Computed values

With LAK on r²SCAN geometries, we obtain for a Zn atom (neighbours O at 2.08, 2.09, 2.13, 2.27 and 2.33 Å; H at 1.73 Å; nearest metal In at 2.88 Å; 1.73 Å from the defect) at two interstitial H from a split H2 (charge 0; as one H on metal and a hydroxyl; the metals nearest to either H are Zn at 1.7 Å, Zn at 2.0 Å, In at 2.5 Å, In at 2.6 Å and In at 2.6 Å) in amorphous 5:1:3 indium-gallium-zinc oxide (remark: such values missed their lab check; a learned potential made the glass) a zinc-67 quadrupolar coupling C_Q of -13.0 MHz and an EFG tensor asymmetry of 0.28.
With LAK on r²SCAN geometries, we obtain for a Zn atom (bonded to 4 O; 3.96 Å from the defect) at an O vacancy (charge +2; the missing O was bonded to 2 Ga and 1 Zn; nearest metals Zn at 2.2 Å, Ga at 2.7 Å, Ga at 3.3 Å, Ga at 3.5 Å and Zn at 3.5 Å) in gallium zinc oxide (amorphous, 2 Ga per 1 Zn) (remark: such values missed their lab check; a learned potential made the glass; the sign means little, as η is near 1) a zinc-67 quadrupolar coupling C_Q of 29.7 MHz.
With r²SCAN with semicore states, we obtain for a Zn atom (bonded to 4 O at 1.94 to 2.06 Å) (the higher in coupling of 2 such) in gallium zinc oxide (amorphous, 1 Ga per 5 Zn) (defect-free, quenched sample 3) (remark: such values missed their lab check; a learned potential made the glass) a zinc-67 quadrupolar coupling C_Q of 20.7 MHz.
With LAK on r²SCAN geometries, we obtain for a Zn atom (bonded to 4 O; 3.30 Å from the defect) at interstitial H (charge -1; as H on metal; nearest metals Zn at 1.6 Å, Zn at 1.9 Å, Zn at 2.1 Å, Zn at 3.0 Å and Zn at 3.1 Å) in indium zinc oxide (amorphous, 1 In per 5 Zn) (remark: such values missed their lab check; a learned potential made the glass; usually not the lowest form at this charge) a zinc-67 quadrupolar coupling C_Q of -21.7 MHz.
Calculations on a Zn atom (bonded to 4 O at 1.91 to 2.03 Å) in gallium zinc oxide (amorphous, 1 Ga per 2 Zn) (defect-free, quenched sample 4) with LAK on r²SCAN geometries (remark: such values missed their lab check; a learned potential made the glass) yield a zinc-67 quadrupolar coupling C_Q of -21.6 MHz.
With LAK on r²SCAN geometries, we obtain for a Zn atom (bonded to 5 O; to 4 O without the defect; 2.64 Å from the defect) at interstitial H (charge -1; as a hydroxyl; nearest metals Zn at 2.3 Å, Zn at 2.4 Å, Ga at 2.6 Å, Zn at 2.6 Å and In at 3.0 Å) in amorphous 1:3:6 indium-gallium-zinc oxide (remark: such values missed their lab check; a learned potential made the glass; metals trap two of the electrons, and in HSE06 such forms are almost never as stable as charge +1; includes a lasting rearrangement of the glass) a zinc-67 quadrupolar coupling C_Q of 33.2 MHz.
Calculations on a Zn atom (bonded to 4 O; 2.93 Å from the defect) at interstitial H (charge -1; as H on metal; nearest metals Zn at 1.7 Å, In at 2.0 Å, Zn at 2.7 Å, In at 2.8 Å and Zn at 2.9 Å) in indium zinc oxide (amorphous, 1 In per 2 Zn) with r²SCAN (remark: such values missed their lab check; a learned potential made the glass; usually not the lowest form at this charge; includes a lasting rearrangement of the glass) yield a zinc-67 quadrupolar coupling C_Q of -20.7 MHz and an EFG tensor asymmetry of 0.57.
Calculations on a Zn atom (bonded to 4 O; 2.85 Å from the defect) at an O vacancy with one H 2.3 Å away (charge -1; as H on metal; the missing O was bonded to 1 In and 3 Zn; the metals nearest to the vacant site are In at 1.9 Å, Zn at 2.0 Å, Zn at 2.2 Å, Zn at 2.2 Å and In at 3.0 Å) in indium zinc oxide (amorphous, 1 In per 1 Zn) with r²SCAN (remark: such values missed their lab check; a learned potential made the glass; it may ionize in a larger cell; metals trap two of the electrons, and in HSE06 such forms are almost never as stable as charge +1) yield a zinc-67 quadrupolar coupling C_Q of 18.1 MHz and an EFG tensor asymmetry of 0.46.
With r²SCAN with semicore states, we obtain for a Zn atom (bonded to 4 O at 1.92 to 2.10 Å) in amorphous In-Ga-Zn oxide (In:Ga:Zn = 1:1:2) (defect-free, quenched sample 7) (remark: such values missed their lab check; a learned potential made the glass) a zinc-67 quadrupolar coupling C_Q of 19.1 MHz.
With HSE06 on r²SCAN geometries, we obtain for a Zn atom (bonded to 4 O; 2.78 Å from the defect) at interstitial H (charge -1; as a hydroxyl; nearest metals Zn at 2.6 Å, Ga at 2.6 Å, Zn at 2.7 Å, Zn at 2.8 Å and Ga at 2.9 Å) in gallium zinc oxide (amorphous, 1 Ga per 1 Zn) (remark: such values missed their lab check; a learned potential made the glass; metals trap two of the electrons; the sign means little, as η is near 1) a zinc-67 quadrupolar coupling C_Q of 28.9 MHz.
Calculations on a Zn atom (bonded to 4 O at 1.94 to 2.05 Å) (the lower in coupling of 2 such) in amorphous 5:1:6 indium-gallium-zinc oxide (defect-free, quenched sample 6) with LAK on r²SCAN geometries (remark: such values missed their lab check; a learned potential made the glass) yield a zinc-67 quadrupolar coupling C_Q of 20.0 MHz.
With HSE06 on r²SCAN geometries, we obtain for a Zn atom (bonded to 4 O; 4.00 Å from the defect) at an O vacancy with one H 4.2 Å away (charge -1; as H on metal; the missing O was bonded to 1 In and 3 Zn; the metals nearest to the vacant site are Ga at 1.5 Å, In at 1.8 Å, Zn at 2.5 Å, Zn at 2.6 Å and Zn at 3.3 Å) in amorphous In-Ga-Zn oxide (In:Ga:Zn = 1:1:4) (remark: such values missed their lab check; a learned potential made the glass; metals trap two of the electrons, and in HSE06 such forms are almost never as stable as charge +1) a zinc-67 quadrupolar coupling C_Q of 16.3 MHz.